{"compound": "CH3OH(ads) → CH2OH(ads) + H(ads) on Ru(0001) at a CO precoverage of 5.9 nm⁻²", "system": "1.02 nm² surface supercell", "method": "rev-vdW-DF2", "remark": "this method missed its lab check on clean surfaces' barriers; any barrier to entering the layer is left out", "apparent activation energy relative to the gas-phase reactant [eV]": -0.27}
{"compound": "the reaction MoO2Br2* → MoO2Br* + Br* on Mo(321) precovered with 6.3 Br per nm²", "system": "1.11 nm² cell", "method": "optB88-vdW//rev-vdW-DF2", "remark": "the same calculation in rev-vdW-DF2 missed its lab check on clean surfaces' barriers; the saddle has no imaginary mode on a rigid slab; the layer rearranges into a higher form than its reference, and a lower one may exist", "apparent activation energy relative to the gas-phase reactant [eV]": -3.03}
{"compound": "Ir(CH2CHCH2)3* dissociation to Ir(CH2CHCH2)2(CH2CHCH)* + H* on H/Ir(211) with an initial coverage of 5.5 H atoms/nm²", "system": "1.82 nm² surface supercell", "method": "optB88-vdW//rev-vdW-DF2", "remark": "the same calculation in rev-vdW-DF2 missed its lab check on clean surfaces' barriers; the barrier may be too high, as the path starts above the reactants' lowest state; any barrier to entering the layer is left out", "apparent activation energy relative to the gas-phase reactant [eV]": -2.75}
{"compound": "the reaction Rh(CH2CHCHCH2)(Cp)* → Rh(CH2CHCHCH2)* + (Cp)* on Rh(100)", "method": "optB88-vdW//rev-vdW-DF2", "remark": "the same calculation in rev-vdW-DF2 missed its lab check; it probably has a faster way to split", "apparent activation energy relative to the gas-phase reactant [eV]": -3.23}